Q: What does HLE17 give for Y substituting for Ca in okayamalite (Ca₂B₂SiO₇) (1 out of 8)?
A: The net spin moment of the cell is 0.994 μB and the largest spin moment on one atom is 0.582 μB.